{"formula": "iron nickel boride (Fe2NiB)", "sg": "No. 62", "case": "(101) facet", "xc": "DFT (r2SCAN)", "work function [eV]": 4.55}
{"formula": "Mn3Co4Si", "sg": "R-3m", "case": "(11-20) surface", "xc": "DFT (r2SCAN)", "work function [eV]": 4.50}
{"formula": "(110) L21 ScNi2Al surface", "case": "non-spin-polarized", "xc": "DFT (r2SCAN)", "work function [eV]": 3.94}
{"formula": "Ta2NbC3", "sg": "Immm", "case": "(103) surface", "xc": "DFT (r2SCAN)", "work function [eV]": 3.59}
{"formula": "(001) tetragonal tungsten disilicide surface", "sg": "No. 139", "xc": "DFT (PBEsol)", "work function [eV]": 4.54, "measured": "WSi2 (I4/mmm): work function 4.7 eV (300 K)"}
{"formula": "Y2ZrPd3Al3 intermetallic", "sg": "No. 38", "case": "(010) facet", "xc": "r2SCAN+rVV10", "work function [eV]": 3.25}
{"formula": "barium rhodium silicide (BaRh3Si2)", "sg": "No. 74", "case": "(211) facet", "xc": "DFT (r2SCAN)", "work function [eV]": 3.58}
{"formula": "calcium rhodium silicide (Ca2Rh3Si5)", "sg": "No. 15", "case": "(021) facet", "xc": "DFT (r2SCAN)", "work function [eV]": 2.99}